r2SCAN+SOC predicts that V3Pd6Zn2Cd (Cmmm) (remark: doubtful: it includes the strain energy of another functional's geometry) has an excess enthalpy over a mechanical mixture of P4/mmm VPd2Zn and P4/mmm VPd2Cd of 14.74 meV per atom.